Simulation summary

We ran LDA on Si-doped polar orthorhombic ZrO<sub>2</sub> (Pca2₁) with Si on 6.25% of cation sites ((111) film, ε<sub>xx</sub> = ε<sub>yy</sub> = -1%, single SQS cell (Zr<sub>30</sub>Si<sub>2</sub>O<sub>64</sub>)) (remark: not checked against measurements) and found that its mean static dielectric constant at fixed strain is 27.9, its static relative permittivity ε<sub>r</sub> along the film normal at constant strain is 29.1, its mean electronic dielectric constant is 5.38, its clamped static relative permittivity along a (long axis) is 20.1, its κ along b (static, fixed strain) is 28.7 and its clamped static relative permittivity along the polar axis c is 34.9.